Computed values

HSE06-D3(BJ)//r²SCAN+rVV10 run on a-TiO2 slab with 4.1 surface OH per nm², reaction O-H* + HfCp2Cl2 → O-Hf(C5H5)Cl2* + CpH (with further changes of bonds; HfCp2Cl2 = dichlorobis(cyclopentadienyl)hafnium), 1.46 nm² cell (remark: not checked against measurements; one patch of a glass that a learned potential made; other bonds change too) finished: reaction energy from the separated reactants to the separated products = -1.22 eV, by-product desorption energy = 0.04 eV
optB88-vdW//rev-vdW-DF2 run on CH2CO* → CH2C* + O* on Ir(211) (remark: not checked against measurements) finished: reaction energy at infinite separation of the adsorbed species = -0.45 eV
optB88-vdW//rev-vdW-DF2 run on elementary step Ru(C2H4)F4* + * → RuF4* + C2H4* on Al-terminated RuAl(100) (remark: this method puts whole depositions too far uphill) finished: reaction energy at infinite separation of the adsorbed species = 0.19 eV
HSE06-D3(BJ)//r²SCAN+rVV10 run on a-Ta2O5 slab with 4.7 surface OH per nm², reaction O-H* + RuCpEt(CO)2 → O-Ru(C5H5)(CO)2* + C2H6 (RuCpEt(CO)2 = dicarbonyl(cyclopentadienyl)(ethyl)ruthenium), 1.27 nm² cell (remark: not checked against measurements; one patch of a glass that a learned potential made; the slab has a lower form) finished: energy change of reaction from isolated reactants to adsorbed products = -1.69 eV, reaction energy from the separated reactants to the separated products = -1.40 eV, E(separated products) − E(separated reactants), with the surface annealed = -1.53 eV, by-product desorption energy = 0.29 eV
rev-vdW-DF2 run on bond-breaking step that turns adsorbed CH3CHCHC into adsorbed CH2CHCHC plus hydrogen adatom on Al/Rh-terminated RhAl(110) (remark: not checked against measurements) finished: reaction energy at infinite separation of the adsorbed species = 0.03 eV
rev-vdW-DF2//r²SCAN+rVV10 run on hydroxylated α-Al2O3(0001), with 15.3 bridging OH per nm², reaction O-H* + O-SiHCl2* → (O)2SiHCl* + HCl (later ligand exchange; following O-H* + SiHCl3 → O-SiHCl2* + HCl; the grafted Si is bonded to one O of the surface), 1.37 nm² cell (remark: not checked against measurements) finished: ΔE_rxn (separated products) = 0.55 eV, ΔEr to the adsorbed product state, prior to desorption = 0.26 eV, product desorption energy = 0.29 eV
optB88-vdW//rev-vdW-DF2 run on decomposition of adsorbed Al(CH3)2 to adsorbed Al(CH3) and adsorbed CH3 on the Ni(111) surface (remark: this method puts whole depositions too far uphill) finished: reaction energy at infinite separation of the adsorbed species = -0.39 eV
optB88-vdW//rev-vdW-DF2 run on splitting of surface-bound NH into adsorbed hydrogen and nitrogen atoms on Ru(0001) (remark: not checked against measurements) finished: reaction energy at infinite separation of the adsorbed species = -0.13 eV
RPBE//r²SCAN+rVV10 run on m-HfO2(-111) surface with mixed hydroxylation, 2.3 bridging and 2.3 terminal OH per nm², reaction O-H* + SiH3(NSi2H6) → O-SiH3* + disilazane (first ligand exchange), 1.31 nm² cell (remark: not checked against measurements; other bonds change too) finished: reaction energy from separated reactants to separated products = -0.19 eV, E(adsorbed products) − E(separated reactants), before desorption = 0.37 eV, product desorption energy = -0.56 eV
RPBE//rev-vdW-DF2 run on the reaction CH3CH2CH2C* → CH3CH2CHC* + H* on Al-terminated γ-TiAl(110) (remark: not checked against measurements) finished: reaction energy at infinite separation of the adsorbed species = 0.09 eV
optB88-vdW//r²SCAN+rVV10 run on amorphous SiO2 with a methylated surface, used as a model of SiOCH, having 2.8 Si-CH3 and 1.4 OH per square nanometer, reaction O-H* + RuCp2 → O-Ru(C5H5)* + CpH (RuCp2 = bis(cyclopentadienyl)ruthenium), 1.45 nm² cell (remark: not checked against measurements; one patch of a glass that a learned potential made; the slab may have a lower form) finished: energy change of reaction from isolated reactants to adsorbed products = 0.16 eV, reaction energy from the separated reactants to the separated products = 1.67 eV, by-product desorption energy = 1.51 eV
r²SCAN+rVV10//rev-vdW-DF2 run on (CH3)3CNH(a) → CH3C(CH3)NH(a) + CH3(a), TiN(100), N/Ti termination (remark: not checked against measurements) finished: reaction energy at infinite separation of the adsorbed species = 0.71 eV
optB88-vdW//r²SCAN+rVV10 run on bare tetragonal W2N(001), of the β-Mo2N type, reaction H2 → H* + H* (with one H going to the surface's N), 1.46 nm² cell (remark: not checked against measurements; its electronic state is in doubt; the slab has a lower form) finished: adsorbed-product state energy with respect to the isolated reactants (with annealing of the surface) = -0.29 eV
optB88-vdW//rev-vdW-DF2 run on hydrogenation of iPr-amd by CH3CH2OH to HiPr-amd and CH3CH2O on cobalt (0001) (all species adsorbed), HiPr-amd: N,N'-diisopropylacetamidine, iPr-amd: N,N'-diisopropylacetamidinate (remark: not checked against measurements) finished: reaction energy at infinite separation of the adsorbed species = -0.45 eV
rev-vdW-DF2//r²SCAN+rVV10 run on hydroxylated monoclinic ZrO2 (-111) surface with a bridging OH density of 4.5 nm⁻², reaction C4H12NOSi* + H2 → C4H13NOSi + H* at a full inhibitor layer of bis(dimethylamino)dimethylsilane (bound by SiMe2(NMe2)2 + H* → SiC4H12N* + C2H7N; 2.3 per nm²), 1.33 nm² cell (remark: r2SCAN+rVV10 missed its lab check on layers' densities and losses) finished: energy change of reaction from isolated reactants to adsorbed products = 1.46 eV
rev-vdW-DF2 run on NO* → N* + O* on Al-terminated Al3Ti(110) (remark: not checked against measurements) finished: reaction energy at infinite separation of the adsorbed species = -3.49 eV
rev-vdW-DF2 run on reaction Mo((CH3)3CN)2(N(CH3)2)2* + O* → Mo((CH3)3CN)2(CH3NCH2)(N(CH3)2)* + OH* on Mo(321) (remark: this method puts whole depositions too far uphill) finished: reaction energy at infinite separation of the adsorbed species = -0.74 eV
optB88-vdW//rev-vdW-DF2 run on reaction CHCHC* → C2H2* + C* on Ni/Si-terminated NiSi(010) (axes b < a < c) (remark: not checked against measurements) finished: reaction energy at infinite separation of the adsorbed species = 0.47 eV
optB88-vdW//rev-vdW-DF2 run on the reaction CH2NH* → CHNH* + H* on Co/Si-terminated CoSi2(110) (remark: not checked against measurements) finished: reaction energy at infinite separation of the adsorbed species = 0.24 eV
RPBE//r²SCAN+rVV10 run on clean (110) facet of W, reaction C6H13S* + H2 → HexSH + H* at a full inhibitor layer of hexanethiol (bound by HexSH → C6H13S* + ½ H2; 6.1 per nm²), 1.48 nm² cell (remark: r2SCAN+rVV10 missed its lab check on layers' densities and losses; the reference surface relaxed to a lower form) finished: reaction energy from the separated reactants to the separated products = -0.88 eV
HSE06-D3(BJ)//r²SCAN+rVV10 run on otherwise clean germanium(001)-2×1, strained by +1.5% in-plane, reaction SiH2* → SiH* + H* (decomposition of an adsorbed fragment; the group's H moves to a surface Ge atom that is two bonds from its site) bridging the two atoms of one dimer (Ge and Ge), 2.64 nm² cell (remark: not checked against measurements) finished: E_rxn = 0.31 eV
RPBE//rev-vdW-DF2 run on CH3NC(CH3)NCH2(a) → CH3CNCH3(a) + CH2N(a), Al3Sc(111), Al/Sc termination (remark: not checked against measurements) finished: reaction energy at infinite separation of the adsorbed species = -0.06 eV
optB88-vdW//r²SCAN+rVV10 run on bare C54-TiSi2(001), reaction Ru(dmbd)(CO)3 → C9H9O3Ru* + H* (by C-H scission; Ru(dmbd)(CO)3 = tricarbonyl(2,3-dimethylbutadiene)ruthenium), 1.57 nm² cell (remark: not checked against measurements; other bonds change too; the slab has a lower form) finished: energy change of reaction from isolated reactants to adsorbed products = -2.12 eV
RPBE//rev-vdW-DF2 run on C2* decomposition to 2 C* over Al3Ta(110) with Al termination (remark: not checked against measurements) finished: reaction energy at infinite separation of the adsorbed species = 1.36 eV
optB88-vdW//rev-vdW-DF2 run on cleavage of SiH3SiHSiH3* into SiH3SiH* and SiH3* on IrSi(011) terminated by Si (axis convention b < a < c) (remark: not checked against measurements; an adsorbate has partly split) finished: reaction energy at infinite separation of the adsorbed species = -0.69 eV
RPBE//rev-vdW-DF2 run on bond-breaking step that turns adsorbed SiH3I into adsorbed SiH2I plus hydrogen adatom on Si/Ti-terminated Ti5Si3(0001) (remark: not checked against measurements; its magnetic state may differ from rev-vdW-DF2's; the program warned about an electronic state; an adsorbate has partly split) finished: reaction energy at infinite separation of the adsorbed species = -1.00 eV
RPBE//rev-vdW-DF2 run on the reaction SiH2I* → SiH2* + I* on Si-terminated tetragonal MoSi2(112) (remark: not checked against measurements) finished: reaction energy at infinite separation of the adsorbed species = -0.40 eV
RPBE//rev-vdW-DF2 run on surface reaction CHNH2* → CHNH* + H* on the Si-terminated PtSi(011) surface (axes b < a < c) (remark: not checked against measurements) finished: reaction energy at infinite separation of the adsorbed species = -0.10 eV
rev-vdW-DF2 run on reaction Ni(iPr-dad)2* → Ni(CH3CH(CH2)NCHCHNCH(CH3)CH3)(iPr-dad)* + H* on Ni-terminated δ-Ni2Si(100) (axes b < a < c), iPr-dad: 1,4-diisopropyl-1,4-diazabutadiene (remark: this method puts whole depositions too far uphill) finished: reaction energy at infinite separation of the adsorbed species = -0.94 eV
RPBE//r²SCAN+rVV10 run on clean (111) facet of Cu, reaction iPrOH → C3H7O* + H* (by C-H scission; iPrOH = isopropanol), 0.88 nm² cell (remark: not checked against measurements) finished: adsorbed-product state energy with respect to the isolated reactants (with annealing of the surface) = 1.62 eV
r²SCAN+rVV10//rev-vdW-DF2 run on reaction Hacac* → acac* + H* on Si-terminated MnP-type RhSi(011) (axes b < a < c), Hacac: acetylacetone (enol), acac: acetylacetonate (remark: not checked against measurements) finished: reaction energy at infinite separation of the adsorbed species = -0.60 eV
ωB97M-V//r²SCAN+rVV10 run on H-terminated Si(001)-(2×1) under −3.0% in-plane strain, reaction BH3(g) + H* → BH2* + H2(g) (exchange with a surface group; the two bonds swap partners) at a surface Si atom, 2.22 nm² cell (remark: not checked against measurements; other bonds change too) finished: reaction energy from separated reactants to separated products = 0.10 eV